compound & space group & case & method & result \\
\hline
Zr3AlC & Pm-3m & +0.5% biaxial strain in the (001) plane & DFT-r2SCAN & V/N 18.6 Å³/atom \\
tetragonal OsCuC5N6O & I4mm, #107 & - & SOGGA11 & onset of the high-absorption region (α ≥ 10/μm) 3.039 eV; 589 nm reflectivity 10.95 %; index of refraction at 589 nm 1.989; extinction coefficient k at 589 nm 0.028; index of refraction at 193 nm 1.438; extinction coefficient k at 193 nm 0.702 \\
Pu3Al & P4mm & +2.4% biaxial strain in the (001) plane & DFT-PBEsol & perpendicular strain ε⊥ along the (001) normal -4.180 % \\
orthorhombic NiAu2 & Cmmm, #65 & Cmmm order & MACE-MPA-0 (machine-learned potential) & E_form 0.11 eV/atom \\